DFT results

[r²SCAN] trigonal CuZr₄S₈ in P3m1, #156: formation energy per atom = -1.64 eV/atom